| Compound | Symmetry | System | Functional | Result |
|---|---|---|---|---|
| NbTa11 | Cmmm | (0 1 0) surface, 20.9 Å thick film | HSEsol | calculated band-gap energy 0.00 eV |
| ZnV8 | I4/mmm | point defect Mo_V (next to 12 V and 2 Zn), on 1 of 24 sublattice sites | DFT (r2SCAN) | substitution energy E_sub 0.06 eV |
| AgAu5 | Amm2 | point defect O_i (q = 0), 36-atom host supercell, Ag-rich regime | DFT-PBEsol | formation enthalpy 1.32 eV |
| ZnHf3O | Cmcm | - | vdW-DF3-opt2 | DOS near E_F (about ±0.4 eV) 0.621 states/eV per atom |